Computed values

amorphous InGaZnO4 (cooled at 270 K/ps), Zn atom (bonded to 4 O; 2.58 Å from the defect) at interstitial H (charge +1; as a hydroxyl; nearest metals Zn at 2.6 Å, In at 2.6 Å, In at 2.7 Å, Zn at 2.9 Å and Ga at 3.2 Å) by LAK on r²SCAN geometries (remark: such values missed their lab check; a learned potential made the glass; includes a lasting rearrangement of the glass) -> C_Q (e²qQ/h) of ⁶⁷Zn -13.6 MHz
indium zinc oxide (amorphous, 1 In per 3 Zn), Zn atom (bonded to 4 O; 2.44 Å from the defect) at interstitial H (charge -1; as H on metal; nearest metals Zn at 1.7 Å, Zn at 1.8 Å, Zn at 2.4 Å, Zn at 3.0 Å and Zn at 3.3 Å) by LAK on r²SCAN geometries (remark: such values missed their lab check; a learned potential made the glass; it may ionize in a larger cell; usually not the lowest form at this charge) -> C_Q (e²qQ/h) of ⁶⁷Zn 16.3 MHz
indium zinc oxide (amorphous, 2 In per 1 Zn), Zn atom (bonded to 3 O; to 4 O without the defect; 2.40 Å from the defect) at an O vacancy with one H 2.8 Å away (charge -1; as H on metal; the missing O was bonded to 3 In; the metals nearest to the vacant site are In at 1.4 Å, Zn at 2.0 Å, Zn at 2.4 Å, In at 2.5 Å and Zn at 3.2 Å) by HSE06 on r²SCAN geometries (remark: such values missed their lab check; a learned potential made the glass; the structure isn't a minimum in HSE06; it may ionize in a larger cell; metals trap two of the electrons, and in HSE06 such forms are almost never as stable as charge +1) -> C_Q (e²qQ/h) of ⁶⁷Zn 40.8 MHz
a-InGaZnO (In:Ga:Zn = 2:1:3), Zn atom (bonded to 3 O and 1 H; to 4 O without the defect; 1.80 Å from the defect) at an O vacancy holding one H (charge -1; as H on metal; the missing O was bonded to 2 In and 1 Ga; nearest metals In at 1.9 Å, Ga at 1.9 Å, In at 2.4 Å, Zn at 2.6 Å and Zn at 3.3 Å) by HSE06 on r²SCAN geometries (remark: such values missed their lab check; a learned potential made the glass; it may ionize in a larger cell; metals trap two of the electrons, and in HSE06 such forms are almost never as stable as charge +1) -> C_Q (e²qQ/h) of ⁶⁷Zn 26.1 MHz
indium zinc oxide (amorphous, 1 In per 2 Zn), Zn atom (bonded to 4 O; 3.14 Å from the defect) at an O vacancy holding one H (charge +1; as H on metal; the missing O was bonded to 4 Zn; nearest metals Zn at 1.9 Å, Zn at 1.9 Å, Zn at 2.4 Å, Zn at 3.1 Å and Zn at 3.2 Å) by HSE06 on r²SCAN geometries (remark: such values missed their lab check; a learned potential made the glass) -> C_Q (e²qQ/h) of ⁶⁷Zn 20.2 MHz
a-InGaZnO (In:Ga:Zn = 4:1:1), Zn atom (neighbours O at 1.89, 1.99 and 2.05 Å; H at 1.64 Å; nearest metal In at 3.00 Å; 1.64 Å from the defect) at an O vacancy holding two H (charge 0; as two H on metals; the missing O was bonded to 3 In and 1 Zn; nearest metals In at 2.2 Å, Zn at 2.2 Å, In at 2.3 Å, In at 2.5 Å and Ga at 3.2 Å) by LAK on r²SCAN geometries (remark: such values missed their lab check; a learned potential made the glass) -> C_Q (e²qQ/h) of ⁶⁷Zn 20.4 MHz, electric-field-gradient (EFG) asymmetry η 0.72
amorphous In-Zn oxide (In:Zn = 5:1), Zn atom (bonded to 4 O; 2.34 Å from the defect) at interstitial H (charge +1; as a hydroxyl; nearest metals Zn at 2.3 Å, Zn at 2.3 Å, In at 2.5 Å, In at 2.6 Å and In at 2.7 Å) by LAK on r²SCAN geometries (remark: such values missed their lab check; a learned potential made the glass) -> C_Q (e²qQ/h) of ⁶⁷Zn 17.3 MHz
gallium zinc oxide (amorphous, 1 Ga per 5 Zn), Zn atom (bonded to 4 O; 3.86 Å from the defect) at an O vacancy (charge 0; the missing O was bonded to 1 Ga and 2 Zn; nearest metals Ga at 1.5 Å, Zn at 1.5 Å, Zn at 2.2 Å, Zn at 3.2 Å and Zn at 3.6 Å) by LAK on r²SCAN geometries (remark: such values missed their lab check; a learned potential made the glass) -> C_Q (e²qQ/h) of ⁶⁷Zn -21.1 MHz
a-InGaZnO (In:Ga:Zn = 1:1:4), Zn atom (bonded to 4 O; 2.51 Å from the defect) at an O vacancy with one H 4.2 Å away (charge -1; as H on metal; the missing O was bonded to 4 Zn; the metals nearest to the vacant site are Zn at 1.5 Å, Zn at 1.7 Å, In at 2.1 Å, Zn at 2.7 Å and Zn at 3.3 Å) by HSE06 on r²SCAN geometries (remark: such values missed their lab check; a learned potential made the glass; it may ionize in a larger cell; metals trap two of the electrons, and in HSE06 such forms are almost never as stable as charge +1) -> C_Q (e²qQ/h) of ⁶⁷Zn 22.2 MHz
indium zinc oxide (amorphous, 1 In per 5 Zn), Zn atom (bonded to 4 O; to 5 O without the defect; 3.23 Å from the defect) at interstitial H (charge -1; as H on metal; nearest metals Zn at 1.6 Å, Zn at 1.7 Å, Zn at 2.9 Å, Zn at 3.2 Å and Zn at 3.2 Å) by HSE06 on r²SCAN geometries (remark: such values missed their lab check; a learned potential made the glass; usually not the lowest form at this charge; includes a lasting rearrangement of the glass) -> C_Q (e²qQ/h) of ⁶⁷Zn -20.8 MHz
gallium zinc oxide (amorphous, 1 Ga per 2 Zn), Zn atom (bonded to 4 O; 3.92 Å from the defect) at an O vacancy with one H 2.6 Å away (charge -1; as H on metal; the missing O was bonded to 4 Zn; the metals nearest to the vacant site are Zn at 1.5 Å, Zn at 1.6 Å, Zn at 1.8 Å, Zn at 2.1 Å and Zn at 3.5 Å) by HSE06 on r²SCAN geometries (remark: such values missed their lab check; a learned potential made the glass; metals trap two of the electrons, and in HSE06 such forms are almost never as stable as charge +1) -> C_Q (e²qQ/h) of ⁶⁷Zn 36.2 MHz
gallium zinc oxide (amorphous, 1 Ga per 1 Zn), Zn atom (bonded to 5 O; to 4 O without the defect; 3.54 Å from the defect) at interstitial H (charge -1; as H on metal; nearest metals Ga at 1.6 Å, Zn at 2.1 Å, Ga at 2.9 Å, Zn at 3.0 Å and Zn at 3.3 Å) by LAK on r²SCAN geometries (remark: such values missed their lab check; a learned potential made the glass; usually not the lowest form at this charge) -> C_Q (e²qQ/h) of ⁶⁷Zn 15.3 MHz
a-InGaZnO (In:Ga:Zn = 1:2:1), Zn atom (bonded to 5 O; 2.81 Å from the defect) at an O vacancy holding two H (charge +2; as one H on metal and a hydroxyl; the missing O was bonded to 2 Ga and 1 Zn; nearest metals Ga at 1.7 Å, Zn at 2.1 Å, Ga at 2.9 Å, Ga at 3.1 Å and Zn at 3.3 Å) by LAK on r²SCAN geometries (remark: such values missed their lab check; a learned potential made the glass; includes a lasting rearrangement of the glass) -> C_Q (e²qQ/h) of ⁶⁷Zn -7.4 MHz
gallium zinc oxide (amorphous, 2 Ga per 1 Zn), Zn atom (neighbours O at 1.96, 2.00 and 2.14 Å; H at 1.63 Å; nearest metal Ga at 2.86 Å; 1.63 Å from the defect) at an O vacancy holding one H (charge +1; as H on metal; the missing O was bonded to 2 Ga and 2 Zn; nearest metals Zn at 1.9 Å, Ga at 1.9 Å, Zn at 2.4 Å, Ga at 2.4 Å and Zn at 3.4 Å) by r2SCAN (remark: such values missed their lab check; a learned potential made the glass) -> C_Q (e²qQ/h) of ⁶⁷Zn 23.9 MHz, electric-field-gradient (EFG) asymmetry η 0.36
amorphous In-Ga-Zn oxide (In:Ga:Zn = 1:3:2), Zn atom (bonded to 3 O at 1.82 to 1.97 Å), defect-free, quenched sample 8 by LAK on r²SCAN geometries (remark: such values missed their lab check; a learned potential made the glass) -> C_Q (e²qQ/h) of ⁶⁷Zn 46.8 MHz
a-InGaZnO (In:Ga:Zn = 1:4:1), Zn atom (bonded to 4 O at 1.90 to 2.00 Å), defect-free quenched configuration #6 by LAK on r²SCAN geometries (remark: such values missed their lab check; a learned potential made the glass) -> C_Q (e²qQ/h) of ⁶⁷Zn -13.4 MHz